Task: estimate the ωB97M-V/SMD//B3LYP-D4 result for Si-O bond breaking by acid hydrolysis (H₃O⁺, aqueous) in the Si(CH₃)(OH)₂-OSiH₃ cluster model of a low-dielectric-constant organosilicate (with 4 extra explicit water molecules and 1 M etchant, via an associative route) (remark: this method missed its lab check; probably too high, as the hydronium must stay beside the bond).
Answer: effective activation Gibbs energy at 25 °C (maximum rise above the lowest preceding minimum, reactants included) 83.1 kJ mol⁻¹, lg(k/s⁻¹) per bond from Eyring theory at 25 °C and c(etchant) = 1 mol/L -1.8 and log_10 of the second-order transition-state theory rate constant per bond in M⁻¹ s⁻¹ (25 °C, dilute limit) -1.8

Task: estimate the rev-vdW-DF2 result for decomposition of adsorbed (CH₃)₂NNH₂ to adsorbed N(CH₃)₂ and adsorbed NH₂ on Mo(110) with 10.7 preadsorbed O atoms per nm² (supercell area of 1.12 nm²) (remark: the layer has a lower arrangement that the search missed).
Answer: breaking N–N bond length in the transition state 1.99 Å, imaginary frequency of the transition state (magnitude, rigid slab) 367 cm^-1, Q_ads^TS (Bader, net) -0.12 e and ZPVE correction to the forward barrier height -0.15 eV

Task: estimate the rev-vdW-DF2 result for the reaction TaCp2* → Ta(cyclo[CCHCHCHCH])(Cp)* + H* on N-terminated ε-TaN(10-11) (remark: this method missed its lab check; the barrier may be too low, as DFT didn't follow the whole path; the barrier may be far too high, as the path may not begin at the reactant's lowest pose).
Answer: energy barrier for the surface reaction from the adsorbed initial state 0.57 eV

Task: estimate the RPBE on rescaled r2SCAN geometries result for a free-standing 0.75 nm thick (101) film of CuAl2 (I4/mcm) (12 atomic layers, both faces Al-terminated and cut 0.34 Å above the next Cu layer, with 4.3 O atoms/nm² adsorbed in an ordered layer on the top face, 300 K, current along [1-1-1]) (remark: not checked against measurements).
Answer: ballistic conductance divided by width (G_b/W) 4.61 G₀/nm, G_ballistic/A 0.467 ×10¹⁵ S/m², specific ballistic conductance (G/A) divided by its bulk value 0.481, electrical conductivity normalized to the bulk value for the same constant relaxation time 0.314 and fraction of the adsorbate-free film's ballistic conductance along the same lattice direction 0.735

Task: estimate the r2SCAN+rVV10//rev-vdW-DF2 result for the surface reaction MoO(OH)Br₂_ads → MoOBr₂_ads + OH_ads on Mo₅Si₃(110), Si termination (remark: this method puts whole depositions too far uphill).
Answer: ΔE_r (each adsorbed species calculated separately) -0.24 eV

Task: estimate the DD-RSH-CAM result for Bi on Ge's site in rutile GeO2 (P42/mnm) (remark: a charge may not be stable; this method missed its lab check on levels).
Answer: ZPL (h⁺ capture at q = 0) 3.85 eV, relaxation energy for hole capture in charge state 0 1.19 eV, average phonon energy ⟨ħω⟩ for hole trapping at a defect of charge 0 86 meV, lower-bound estimate of the Huang–Rhys parameter S for hole trapping in charge state 0 13.8, classical hole capture barrier (q = 0) 1.50 eV and PL peak position for radiative hole capture by the 0 charge state 2.67 eV

Q: What does r²SCAN give for an antimony vacancy defect (VSb) in zinc-blende gallium(III) antimonide (net charge +1 e) (remark: such values missed their lab check, which had only other elements; one k-point can split like atoms by about 0.3 eV)?
A: The Ga 2p core-electron binding energy shift ΔCEBE referenced to defect-free bulk (initial-state model, mean of 2 atoms at a distance of 2.1 Å from the defect centre) is 0.51 eV, the Ga 2p XPS binding energy shift from the pristine host (initial-state approximation, one atom 3.1 Å away from the defect center) is 0.72 eV, the Ga 2p XPS binding energy shift from the pristine host (initial-state approximation, one atom 3.2 Å away from the defect center) is 0.80 eV, the Sb 3d core-electron binding energy shift ΔCEBE referenced to defect-free bulk (initial-state model, mean of 2 atoms at a distance of 4.0 Å from the defect centre) is 0.17 eV, the Sb 3d core-electron binding energy shift ΔCEBE referenced to defect-free bulk (initial-state model, mean of 4 atoms at a distance of 4.3 Å from the defect centre) is 0.06 eV and the Sb 3d core-electron binding energy shift ΔCEBE referenced to defect-free bulk (initial-state model, mean of 6 atoms at a distance of 4.4 Å from the defect centre) is 0.28 eV.

Q: What does TASK on r2SCAN+rVV10 geometries give for a shorted capacitor of polar (Pca21) HfO2 (001) between B-ended TiB2(0001) electrodes (8 cation planes thick, AlB2-type TiB2 strained to fit the film, abrupt single-domain model, polarization counted from cubic fluorite) (remark: not checked against measurements)?
A: The internal electric field along the film normal (positive along the polarization) is 5.3 MV/cm.

Task: estimate the transition-state theory with Eckart tunneling on r2SCAN-D4//ωB97X-D3(BJ) result for the gas-phase proton-transfer reaction GeH₂(OH)₂ + H₂O → GeH(OH)₃ + H₂ (remark: the same calculation in ωB97M-V missed its lab check on rates).
Answer: log₁₀ of the rate coefficient in cm³ molecule⁻¹ s⁻¹ at 100 °C in the high-pressure limit -31.6, log₁₀ of the rate coefficient in cm³ molecule⁻¹ s⁻¹ at 200 °C in the high-pressure limit -27.9, log₁₀ of the rate coefficient in cm³ molecule⁻¹ s⁻¹ at 300 °C in the high-pressure limit -25.4 and log₁₀ of the rate coefficient in cm³ molecule⁻¹ s⁻¹ at 400 °C in the high-pressure limit -23.6

Q: What does LAK on r2SCAN geometries give for a metal with a share of the trapped electrons at interstitial H (charge -1; with two electrons trapped on metals) in amorphous In-Ga mixed oxide with a molar In-to-Ga ratio of 1:1 (remark: such values missed their lab check; a learned potential made the glass; some sites may ionize in a larger cell; most sites include a lasting rearrangement of the glass; most sites are probably less stable than at charge +1)?
A: The average absolute value of e²qQ/h (C_Q) for ⁷¹Ga at 11 such sites occupied by gallium is 19.6 MHz, the smallest absolute ⁷¹Ga NQCC (C_Q) across 11 sites where that atom is Ga is 10.2 MHz, the largest absolute ⁷¹Ga NQCC (C_Q) across 11 sites where that atom is Ga is 31.1 MHz and the 1σ scatter in the magnitude of C_Q(⁷¹Ga) over 11 sites occupied by Ga is 6.6 MHz.

Q: What does TASK on r2SCAN geometries give for rutile GeO₂ (P42/mnm) doped with Ta on 4.17% of the Ge sites (1.5×10²¹ cm⁻³) (neutral dopants in a periodic supercell, undoped r2SCAN lattice parameters, without SOC) (remark: not checked against measurements)?
A: The minority-channel Ta d-level centroid in the conduction band, E − E_VBM is 6.06 eV, the minority-spin Ta d resonant band minimum in the conduction band relative to the VBM is 5.48 eV, the upper edge of the minority-spin Ta d resonance in the conduction band relative to the VBM is 6.76 eV, the occupancy of the minority-spin Ta d resonance in the conduction band is 0.0 % and the fraction of the minority-spin Ta d conduction-band state localized on Ta is 58 %.

Q: What does rev-vdW-DF2 give for a single Co adatom on monolayer MoTe2 (unreacted with the surface) (remark: the same calculation in r2SCAN+rVV10 missed its lab check; an atom lies within the surface)?
A: The binding energy relative to the free atom (positive = bound) is 3.88 eV.

Q: What does r2SCAN+rVV10 on rev-vdW-DF2 geometries give for an ordered monolayer of the amine C18H39N (R-NH2 → RNH2*, R = octadecyl) on clean rutile TiO₂(110) (remark: not checked against measurements; sensitive to the slab's thickness; a small difference, which magnifies errors)?
A: The differential reaction energy per molecule from 2.61 to 3.49 molecules/nm² (negative = favorable) is -2.3 eV.

Task: estimate the r2SCAN+rVV10 result for a T-phase (P4mm) BaTiO₃ (001) layer between two grounded Cr (001) contacts (16 cation planes thick, ending in TiO2 below and BaO above, bcc Cr strained to fit the film, abrupt single-domain model, polarized away from the top interface, at the interface that the polarization points toward) (remark: not checked against measurements).
Answer: O(film)–Cr(electrode) contacts per unit interface area 12.7 per nm², shortest contact distance between film O and electrode Cr atoms 1.88 Å, avg. contact length, film O to electrode Cr 1.88 Å, Ti(film)–Cr(electrode) contacts per unit interface area 31.8 per nm², shortest contact distance between film Ti and electrode Cr atoms 2.68 Å and avg. contact length, film Ti to electrode Cr 2.76 Å

Task: estimate the LAK on r2SCAN+rVV10 geometries result for HfS₂(P-3m1):Nb_Hf 4.17%, 6.2×10²⁰ cm⁻³ (bulk layered crystal, periodic array of neutral dopants, at the undoped r2SCAN+rVV10 lattice, site symmetry 2/m, no spin-orbit coupling) (remark: not checked against measurements; another form is close in energy, and other methods may prefer it).
Answer: minority-channel Nb d-level centroid in the conduction band, E − E_VBM 1.66 eV, minority-spin Nb d resonant band minimum in the conduction band relative to the VBM 1.50 eV, upper edge of the minority-spin Nb d resonance in the conduction band relative to the VBM 1.74 eV, occupancy of the minority-spin Nb d resonance in the conduction band 0.0 % and fraction of the minority-spin Nb d conduction-band state localized on Nb 44 %

Task: estimate the RPBE on r2SCAN+rVV10 geometries result for a shorted capacitor of polar (Pca21) HfO2 (001) between W(110) electrodes (10 cation planes thick, bcc W strained to fit the film, abrupt single-domain model, polarization counted from cubic fluorite) (remark: the same calculation in HSE06 missed its lab check).
Answer: electron SBH at the interface on the tail side of the polarization vector 1.73 eV, electron Schottky barrier height with polarization pointing toward the interface 2.18 eV, hole Schottky barrier height with polarization pointing away from the interface 2.85 eV and p-type SBH (polarization into the interface) 2.39 eV

Task: estimate the HISS result for Sn on La's site in hexagonal La2O3 (P-3m1) (net spin 0 μB at charge +1 and 1 μB at charge 0, in a metastable form at charge +1) (remark: one charge is never the lowest (negative U); the host also self-traps holes; such values missed their lab check).
Answer: photoluminescence linewidth at 0 K for recombination of a valence-band hole with the defect in charge state 0 0.50 eV

Q: What does HSE06 on r2SCAN+rVV10 geometries give for BeO in the flat-layer P6_3/mmc-type hexagonal structure (planarity imposed), 4.17% of cation sites occupied by Zn (fully relaxed, single Be₄₆Zn₂O₄₈ SQS) (remark: not checked against measurements)?
A: The valence band offset relative to the wurtzite phase (anion-aligned) is -0.20 eV and the conduction band edge position relative to the wurtzite conduction band edge, aligned at the anions is -1.40 eV.

Q: What does r2SCAN+rVV10//rev-vdW-DF2 give for SiCl₃F* → SiCl₃* + F* on the Si/Ti-terminated C54-TiSi₂(131) surface (lattice parameters a < b < c) (remark: not checked against measurements)?
A: The ΔE_r (each adsorbed species calculated separately) is -1.89 eV.

Q: What does HISS give for Sn_Ga near the a-HfO₂/a-InGa₃Zn₂O₈ interface (site in the amorphous InGa₃Zn₂O₈ film, 0.4 Å off interface 2, CN = 4 (O)) (remark: one site in one model; shallow levels aren't counted)?
A: The most stable defect charge state with the Fermi energy at the amorphous InGa₃Zn₂O₈ valence-band edge is 1 e and the stable charge state at the CBM of amorphous InGa₃Zn₂O₈ is -1 e.

Q: What does r2SCAN on r2SCAN+rVV10 geometries give for a C atom (in a molecule with no bond to the surface; bonded to 3 H and N; one of 6 alike) of intact adsorbed HfCp(NMe2)3 on clean MgO(100) (θ = 0.71 nm⁻²)?
A: The C Bader charge (ground state) is 0.37 e, the atoms-in-molecules (AIM) charge on C with the core vacancy present and its charge counted is -0.78 e, the number of electrons gained by the adsorbate on core-hole formation from Bader analysis, which overestimates the charge transfer is 0.11 and the spread of initial-state C 1s binding-energy shifts over like sites (maximum minus minimum) is 0.27 eV.

Task: estimate the dielectric-dependent r2SCAN hybrid on r2SCAN geometries result for Mn_Ge at the perfect screw dislocation in germanium (Fd3̄m) (Burgers vector 1/2⟨110⟩, line along ⟨110⟩, core structure: glide set, reconstructed with a double period, one defect per 16.1 Å of line) (remark: the same calculation in r2SCAN missed its lab check in Si; an electronic state is unsure).
Answer: defect–dislocation binding energy (>0 attractive), Fermi level 48% up the band gap, core charge -1, bulk charge -2 1.12 eV

Task: estimate the HSE06 result for the selenium-nitrogen pair (SeAs–NAs) in zinc-blende gallium monoarsenide (F4̄3m) (charge 0, spin 1/2, about Cs symmetry, nucleus: Ga with 1 N at 2.06 Å and 3 As at 2.50 to 2.52 Å, 3.36 Å from the atom with the most spin, mean of 2 alike) (remark: this charge is never the stable one; the cell is far too small for this state; the isotropic part lacks core polarization).
Answer: gallium-69 hyperfine parameter along the principal axis of weakest coupling 474 MHz, intermediate-magnitude principal value of the ⁶⁹Ga hyperfine tensor 475 MHz and gallium-69 hyperfine parameter along the principal axis of strongest coupling 486 MHz

Task: estimate the HSE06 result for an O vacancy with added F near the interface of amorphous SiO2 on β-Ga2O3(-201) (1.0 Å into the β-Ga2O3 from interface 1) (remark: one site in one model).
Answer: net spin magnetic moment in charge state +1 0.00 μB, F–Si bond length, the shortest bond of the F atom, in charge state +1 1.634 Å and IAO atomic charge of F for the defect in charge state +1 -0.49 e